Simulation summary

compound, space group, case, method, remark, result
aqueous complexation of [Ge(OH)4] by C2H2O4 to produce [Ge(C2O4)(OH)2(H2O)2], -, "ligand, in any protonation state: oxalate", PBE0-D3(BJ)/SMD//B3LYP-D4 with no outer waters, "not checked against measurements, and ωB97M-V/SMD's mean absolute error on binding constants is 8.1 log units", log K at 25 °C -3.5
gas-phase dissociative ionization e⁻ + SiMe3(OCH2CF3) → SiMe2(OCH2CF3)⁺ (rearranged) + CH3 + 2 e⁻, -, -, B2GP-PLYP-D3(BJ)//ωB97X-D3(BJ), not checked against measurements, thermodynamic threshold (T = 0 K) 9.87 eV
gas-phase reaction e + Ag(NH3) → Ag⁺ + NH3 + 2e, -, -, CCSD(T)//ωB97X-D3(BJ), not checked against measurements, thermodynamic threshold (T = 0 K) 7.79 eV
diamond cubic silicon, #227, "H–Ge defect pair (H_i–Ge_Si), charge 0, spin 1/2, about C3v symmetry, nucleus: Si with 4 Si at 2.36 Å, 4.46 Å from the atom with the most spin, mean of 3 alike", DFT-HSE06, this charge is never the stable one; probably depends on the cell's size, local spin population from Voronoi analysis 0.004 electrons; atomic s spin population ρs (PAW sphere) 0.001 electrons
clean (111) facet of Cu, -, "reaction C4H10N* + H2 → BuNH2 + H* at a full inhibitor layer of butylamine (bound by BuNH2 → C4H10N* + ½ H2; 6.1 per nm²), 1.48 nm² surface unit cell, gas-phase pressure of 10 Pa", transition-state theory on rev-vdW-DF2//r2SCAN+rVV10, r2SCAN+rVV10 missed its lab check on layers' densities and losses; a higher saddle may lie on the way; an unconfirmed saddle; the saddle may be that of another motion; with estimated vibrations, log10(k_rev/s⁻¹) at 250 °C 1.8; log10 of the reaction probability at 250 °C -9.7
"I atom transfer from adsorbed SiF2I2 to the Si-terminated NiSi2(111) surface, leaving SiF2I*", -, -, rev-vdW-DF2, this method missed its lab check, transition-state energy relative to the adsorbed reactant 0.26 eV; energy of the activated complex relative to the reactant in the gas phase -0.23 eV
gas-phase dissociative ionization e⁻ + HfF4(SMe2) → HfF3(SMe2) + F⁺ + 2 e⁻, -, -, B2GP-PLYP-D3(BJ)//ωB97X-D3(BJ), not checked against measurements, thermodynamic threshold (T = 0 K) 24.40 eV
amorphous HfO2 with 6.7 OH/nm², -, "reaction MoO2Cl2 → MoO2Cl* + Cl* at a full inhibitor layer of butylphosphonic acid (bound by BuPO3H2 + OH* → PC4H10O3* + H2O; 3.3 per nm²), less one molecule per cell,, 1.19 nm² periodic slab model", optB88-vdW//r2SCAN+rVV10, not checked against measurements; one patch of a glass that a learned potential made, "transition-state energy relative to the separated reactants -0.69 eV; surface reaction barrier starting from the adsorbed state 0.38 eV; ETS(inhibited) − ETS(uninhibited), each at its best site 0.82 eV; energy change of reaction from isolated reactants to adsorbed products -1.06 eV"
CH3CH(ads) → CH3C(ads) + H(ads) on CoSi2(110) with mixed Co/Si termination, -, -, RPBE//rev-vdW-DF2, not checked against measurements, reaction energy at infinite separation of the adsorbed species 0.40 eV
GeH2(OH)-SGeH3 in water, -, before the bond indicated by the dash is attacked, B3LYP-D4/C-PCM, -, r(Ge–S_leaving) 2.240 Å
molybdenum phosphide (MoP), #187, "free-standing [10-10] nanowire (d = 0.63 nm), 12-atom Mo6P6 repeat unit", DFT-r2SCAN, -, "bond deficit of the ideal cut normalised to the bulk bond count (r_cut = 2.94 Å) 39 %; proportion of under-coordinated atoms in the unrelaxed, as-cut geometry 92 %"
breaking of the In-O bond in [In(OH)3-OSi(OH)3]⁻ (a model cluster for indium silicate) by HF in aqueous solution, -, "3 additional explicit water molecules, 1 M etchant, pathway in which the metal first binds the incoming group", PBE0-D3(BJ)/SMD//B3LYP-D4, "this method missed its lab check; the change with temperature is unreliable; the metal has fewer neighbors than in many solids, so may react far more easily than its film; the metal may hold too few waters; ωB97M-V's barriers on metals are below measured ones; forms with a further bridge, which can be much lower, were left out", log10 of the per-bond transition state theory rate in s⁻¹ at 80 °C in 1 M etchant 8.3
HfZrO4, Pc, "F on O's site next to interstitial H, polar orthorhombic phase, Hf and Zr in alternate (001) planes, charge +1, spin 1/2, on the O site with 1 Hf and 2 Zr at a mean 2.11 Å, about C1 symmetry, nucleus: Zr with 7 O at 2.07 to 2.21 Å, 3.34 Å from the atom with the most spin", r2SCAN on HSE06 geometries, "hardly checked against measurements for such a metal; this charge is never the stable one; much of the isotropic part may be the PAW potential's error; the isotropic part is numerically unsure by about 3 MHz; the orbital term is left out, and may be large; the isotropic part lacks core polarization; in a test radical the isotropic part was over 25% off the all-electron value", ⁹¹Zr isotropic hyperfine coupling constant 17.9 MHz
wurtzite AlN with Gd on 25% of the cation sites, -, "stress-free, one quasi-random Al36Gd12N48 cell, lowest unconstrained path found for polarization reversal in 48 formula units", r2SCAN+rVV10, not checked against measurements, polarisation switching barrier 57.3 meV per formula unit
CO adsorbed on Si-terminated tetragonal MoSi2(112), -, -, optB88-vdW//rev-vdW-DF2, the same calculation in rev-vdW-DF2 missed its lab check, "Ead (negative = bound) -0.73 eV; formation energy taking CH4(g), H2O(g) and H2(g) as reference states 1.90 eV"
arsenic(III) selenide (As2Se3), #12, "As-site Al, 4i lattice site bonded to 6 Se, mean bond length 2.68 Å, best-case growth environment, elemental-referenced chemical potentials of -2.17 eV (Al) and 0 eV (As)", r2SCAN+rVV10 with HSE06 band edges, not checked against measurements, defect formation energy of the 0 charge state for EF at the valence band edge -0.05 eV; energy of defect formation with the Fermi level at the gap centre -0.05 eV
zinc-blende indium(III) arsenide, -, As-site H, r2SCAN+rVV10, -, "r_min(H–In), charge state q = 0 1.80 Å; off-center displacement of H (charge state 0) 1.07 Å"
reaction Ru(tmm)(CO)3(g) + 4 HCOOH(g) → Ru(s) + 11 CO(g) + 7 H2(g), -, tmm: trimethylenemethane, r2SCAN+rVV10//rev-vdW-DF2, "this method missed its lab check, putting depositions too far uphill", ΔE_elec of reaction 13.22 eV; reaction free energy at 200 °C with each gas at 1 bar 2.66 eV; reaction free energy at 300 °C with each gas at 1 bar 0.86 eV; reaction free energy at 400 °C with each gas at 1 bar -0.94 eV
"layer-ordered wurtzite AlN with Sc on 50% of cation sites, all in every second (0001) cation layer", -, "relaxed lattice, Al24Sc24N48 simulation cell, single ferroelectric domain", DFT-HSE06, -, second-order elastic constant C11 283 GPa; second-order elastic constant C12 125 GPa; second-order elastic constant C13 133 GPa; second-order elastic constant C33 200 GPa; second-order elastic constant C44 78 GPa
amorphous In-Ga-Zn-O (In:Ga:Zn = 3:1:2), -, "O atom (bonded to 1 In, 2 Ga and 1 Zn at 1.99 to 2.25 Å), pristine, quenched model 7", LAK on r2SCAN geometries, "such values missed their lab check; a learned potential made the glass; the sign means little, as η is near 1", ¹⁷O quadrupolar coupling constant C_Q -3.02 MHz
ZnInGaO4, R3m, "interstitial F, ordered model, charge -1, no free-carrier scattering, 1e20 defects/cm³, averaged over directions", HSE06 (partly with r2SCAN force constants) + T-matrix and Boltzmann transport, "the same calculation in r2SCAN missed its lab check on dopants that give free carriers; the defect's scattering is probably a little low; the real, disordered material conducts heat much less well", "κL (300 K, boundary MFP 20 nm) 5.09 W/m·K; κL (300 K, boundary MFP 100 nm) 8.76 W/m·K; κL (300 K, boundary MFP 1000 nm) 14.7 W/m·K"
180° domain wall on the (21-30) plane in wurtzite LiI, -, "IDB* structure, kink-kink separation 2.5 cells, kink-mediated wall motion using the existing kinks, ε_biax = +3% (⊥ polar axis)", r2SCAN+rVV10, this method missed its lab check, expansion across the domain wall 6 pm
"Cl* adlayer on C54-TiSi2(131) (Si/Ti termination, a < b < c)", -, periodic surface cell of 1.11 square nanometres, harmonic free energies on optB88-vdW//rev-vdW-DF2, "not checked against measurements; rough, and ignores reactions", "equilibrium adsorbate coverage at 400 °C, p(Cl2) = 10 Pa 9.0 per nm²"
pristine α-Al2O3(0001), -, "surface O atom (bonded to 5 Al; 2.2 Å below the adsorbate-free surface's top heavy atom) beside reacted ZnMe2 (split into CH3Zn (on O) and CH3 (on Al)), coverage 0.73 × 10¹⁴ cm⁻²", r2SCAN ΔSCF on r2SCAN+rVV10 geometries, "its lab check passed, but had no case like this; other products may be lower", "binding energy Eb of the oxygen 1s level with respect to the vacuum level of the surface without adsorbates (calibrated to one measured line) 535.66 eV; O 1s CLS relative to the substrate component 0.33 eV; O 1s CLS in the initial-state approximation, relative to the substrate peak 0.38 eV; final-state term of ΔEB(O 1s) relative to the substrate peak -0.05 eV"
perovskite-structured SrSnO3, -, "(111) epilayer with +2% biaxial strain, sp. gr. P21/c", HSE06 on r2SCAN+rVV10 geometries, not checked against measurements, theoretical VBM–CBM gap 3.31 eV
the gas-phase dissociation OiPr⁺ (rearranged) → iPr + O⁺, -, parent molecule: isopropoxyl radical, ωB97M-V//ωB97X-D3(BJ), "not checked against measurements; unsure, as CCSD(T) disagrees", 0 K dissociation energy 12.19 eV
"surface-bound Ni(CH3CH(CH3)NC(CH2)NCH(CH3)CH3) on NiSi (111), Ni/Si-terminated", -, -, rev-vdW-DF2, -, nearest-neighbour Ni_ads–Si_surf distance 2.22 Å; nearest-neighbour C_ads–Si_surf distance 2.03 Å; nearest-neighbour N_ads–Si_surf distance 1.75 Å; maximum C-C bond length within the adsorbate 1.53 Å; maximum C-N bond length within the adsorbate 1.50 Å; Ni-N bond length of the adsorbed species 2.00 Å
post-abstraction complex for RhCl3 + SiCl3 → RhCl2 + SiCl4 (gas phase), -, total electron spin 1/2, PW6B95-D3(BJ)//ωB97X-D3(BJ), not checked against measurements; a ground state's spin is unsure, H − H(separated reactants) at 298 K -277.7 kJ mol⁻¹
the gas-phase reaction AlMe2Cl(NMe3) → AlMe2Cl + NMe3, -, -, a collision-limit estimate on PBE0-D3(BJ), not checked against measurements, "maximum possible log10 k∞ at 200 °C, k∞ in s⁻¹ 4.5; maximum possible log10 k∞ at 300 °C, k∞ in s⁻¹ 7.0; maximum possible log10 k∞ at 400 °C, k∞ in s⁻¹ 8.7"
Ce-doped polar orthorhombic HfO2 (Pca2₁) with Ce on 6.25% of cation sites, -, "(001) film, -1% biaxial strain, Hf30Ce2O64 SQS cell, homogeneous polarization switching via the tetragonal phase", DFT (LDA), not checked against measurements, polarisation switching barrier 63.6 meV per formula unit; total energy change on polarization reversal with the dopant configuration frozen 3.1 meV per formula unit; spontaneous polarization Ps (half the switched charge along c) 56.4 μC/cm²
amorphous InGaO_x (In/Ga = 3/1), -, "In atom (bonded to 6 O; 3.72 Å from the defect) at interstitial H (charge +1; as a hydroxyl; nearest metals In at 2.6 Å, In at 2.6 Å, Ga at 2.8 Å, In at 2.8 Å and In at 3.2 Å)", LAK on r2SCAN geometries, "such values missed their lab check, which had only other elements; a learned potential made the glass; includes a lasting rearrangement of the glass; the sign means little, as η is near 1", QCC C_Q for In-115 110 MHz
monoclinic zirconium oxide, -, "Zr-site Cu, charge 0, spin 1/2, about C1 symmetry, nucleus: Zr with 7 O at 2.05 to 2.28 Å, 2.11 Å from the atom with the most spin", DFT-HSE06, not checked against measurements, quadrupolar coupling constant of ⁹¹Zr -20.2 MHz; electric field gradient asymmetry parameter 0.52